Computed values

Crystal & Symmetry & Case & Functional & Remark & Result & measured \\
\hline
GeSi5 & I-4m2 & neutral interstitial germanium (Ge_{i}), supercell size: 30 atoms & GFN1-xTB (tight binding) & - & calculated widest gap near the Fermi level 0.479 eV; calculated gap between filled and empty levels 0.000 eV & - \\
RuRh5 & C2/m & (100) surface, 17.0 Å film & DFT-PBEsol & - & work function 5.1 eV & - \\
Mo3Ag2 & C2/m & (100) slab, 20.4-Å-thick slab & DFT-PBEsol & - & surface energy 2.9 J/m² & - \\
α-quartz silicon dioxide & - & (0001) slab, 7.3-Å-thick slab & DFT-PBEsol & - & ionization energy 8.5 eV & SiO2 (amorphous): ionisation energy = 9.4 eV \\
Al2B3P5 & Cm & (010) slab, 6.8-Å-thick slab & HSE06@PBE & - & electron affinity 4.4 eV & - \\
ordered SnSe0.5Te0.5 & C2/m & - & rev-vdW-DF2 & - & mean spacing of the layers 6.068 Å & - \\
TiMoSi4 & F222 & substitutional niobium on the molybdenum site (NbMo), sublattice concentration 1/6 & DFT (LDA) & - & density of states within about 0.4 eV of the Fermi level 0.361 states/eV per atom & - \\
FeCoB2 & Pmn21 & (100) surface, 4.5 Å film & DFT-PBE & - & work function 5.1 eV & - \\
Pt9GaSn2 & P-3m1 & - & DFT-PBEsol & - & formation energy -0.4 eV per atom & - \\
ordered PtGe0.5Si0.5 & Pmn2_1 & (100) slab, 7.3-Å-thick slab & DFT (LDA) & - & work function 5.0 eV & - \\
europium(II) sulfide & Fm-3m & - & DFT-PBE & - & mean Fermi velocity 1.623 10⁵ m/s; largest spin moment on one atom 6.725 μB & - \\
La2YLuO6 & Cm & - & DFT-PBE & - & electron effective mass 1.45 electron masses & - \\
TlSe-type thallium indium disulfide & I4/mcm & (100) slab, 3.9-Å-thick slab & DFT-r2SCAN & - & ionization energy 5.9 eV & - \\
AlGaP2 & P-4m2 & - & DFT-PBE & - & volume 21 Å³ per atom & - \\
InAl5N6 & P3m1 & substitutional germanium on the aluminum site (GeAl) (site 1 of 5), sublattice concentration 1/20 & DFT-PBEsol & - & lattice constant a 3.172 Å; lattice constant c 15.55 Å; mean distance from the doped site to its 4 nearest neighbours 1.898 Å; change in volume per atom 0.390 % & - \\
kotulskite (palladium monotelluride) & P6_3/mmc & (11-20) slab, 10.5-Å-thick slab & WC & - & density of states within about 0.2 eV of the Fermi level 0.572 states/eV per atom & - \\
AgCu2Sn & P2_1/m & - & revPBE & - & density of states within about 0.2 eV of the Fermi level 0.284 states/eV per atom & - \\
MnP-type NiSi & Pnma & - & WC & - & density of states within about 0.2 eV of the Fermi level 0.287 states/eV per atom & - \\
β-TaNO & - & (001) slab, 10.3-Å-thick slab & SevenNet-0+D3(BJ) (machine-learned potential) & - & surface energy 2.0 J/m² & - \\
Li8S3O & Pm-3m & As substituting for O, 1 in 4 & DFT-PBE & - & lattice constant a 5.542 Å; mean distance from the doped site to its 8 nearest neighbours 2.562 Å; change in volume per atom 4.958 % & - \\
Si3GeSn2 & Imm2 & (100) slab, d_slab = 6.2 Å, hydrogen termination & MACE-MPA-0 (machine-learned potential) & - & surface energy relative to the bulk and H2 molecules 0.200 J/m² & - \\
MgCdZn2O4 & R3m & P substituting for O (next to 3 Cd and 1 Zn), 25% P & DFT-PBEsol & - & lattice constant a 3.283 Å; lattice constant c 36.31 Å; mean distance from the doped site to its 4 nearest neighbours 2.507 Å; change in volume per atom 9.943 % & - \\
AlCu & - & slab model of the (11-20) surface, ~8 Å thick ({110} of the parent cubic lattice) & DFT-r2SCAN & doubtful & density of states within about 0.2 eV of the Fermi level 0.461 states/eV per atom & - \\
FePbGeTaO6 & F-43m & - & DFT-PBEsol & - & magnetic moment 0.4 μB per atom & - \\